Simulation summary

orthorhombic TiYb2S4 [Cmmm] / r²SCAN / formation energy -2.09 eV/atom
Cs2MnCl6 [Fm-3m] / r2SCAN+U+rVV10 / formation energy -1.71 eV/atom
tetragonal FeClF2 [P4_2/mnm] / r2SCAN+U / formation energy -2.07 eV/atom
trigonal ThY2O4F2 [P-3m1] / r²SCAN / formation energy -4.19 eV/atom
rhombohedral Zr2Cs3Br9 [R3m] / r2SCAN+rVV10 / formation energy -1.86 eV/atom
tetragonal InNi5EuAs2 [P4/mmm] / GGA-PBE / formation energy -0.45 eV/atom
tetragonal Sn2In2La [P4/m] / GGA-PBE / formation energy -0.34 eV/atom
tetragonal PbRu2Pu3 [P4/mmm] / GGA-PBE / formation energy -0.16 eV/atom
triclinic Ti2EuNaO6 [P1] / r²SCAN / formation energy -3.11 eV/atom
AgSbF6 [R-3] / r2SCAN+rVV10 / formation energy -2.24 eV/atom
α-Na3SbS4 / GGA-PBE / formation energy -0.78 eV/atom
triclinic SmBO3 [P-1] / r²SCAN / formation energy -3.32 eV/atom
orthorhombic Re3B [Pnma] / r²SCAN / formation energy -0.21 eV/atom
monoclinic AcBC2N2 [P2_1/m] / GGA-PBEsol / formation energy -0.26 eV/atom
monoclinic (C2H6O)(Cl2) [P2/c] / r2SCAN+D4 / formation energy -0.30 eV/atom
monoclinic ZrULi4N4 [P2/m] / r²SCAN / formation energy -1.20 eV/atom
tetragonal HgRb2F4 [I4/mmm] / r2SCAN+rVV10 / formation energy -2.41 eV/atom
tetragonal TcRuRhO6 [P4_2nm] / r²SCAN / formation energy -1.31 eV/atom
LaIrAsO [P4/nmm] / r²SCAN / formation energy -2.05 eV/atom
Li2Ba2BeSi5O14 [P21] / r²SCAN / formation energy -3.03 eV/atom
chalcopyrite AgTlSe2 / HSE06 / formation energy -0.27 eV/atom
orthorhombic K2CsH3 [Immm] / r2SCAN+rVV10 / formation energy -0.27 eV/atom
double perovskite RuLa2NaO6 / r²SCAN / formation energy -2.66 eV/atom
tetragonal ZrKH5 [P4/n], no spin / GGA-PBE / formation energy -0.32 eV/atom